First-principles data

reaction Rh(EtCp)(chd)* → Rh(cyclo[CH2CHCHCHCHCH])(EtCp)* + H* on Rh(111) precovered with 10.2 H per nm², 1.57 nm² cell, chd: 1,3-cyclohexadiene by RPBE//rev-vdW-DF2 (remark: any barrier to entering the layer is left out) => energy of the transition state relative to the gas-phase reactant 1.35 eV
dissociation of adsorbed MoOCl4 into adsorbed MoOCl3 and Cl on Al-precovered Mo(110) (14.3 Al atoms per nm²), surface cell area 1.12 nm² by RPBE//rev-vdW-DF2 => energy of the transition state relative to the gas-phase reactant -2.29 eV
N2H4* → 2 NH2* on F-precovered Ru(0001) (11.8 F/nm²), surface cell area 1.02 nm² by r2SCAN+rVV10//rev-vdW-DF2 (remark: the same calculation in rev-vdW-DF2 missed its lab check on clean surfaces' barriers; any barrier to entering the layer is left out) => energy of the transition state relative to the gas-phase reactant -1.51 eV
the reaction HCOOH* → HCOO* + H* on Ir(211) precovered with 1.6 (Cp) per nm², 1.82 nm² cell by RPBE//rev-vdW-DF2 (remark: any barrier to entering the layer is left out) => energy of the transition state relative to the gas-phase reactant -0.24 eV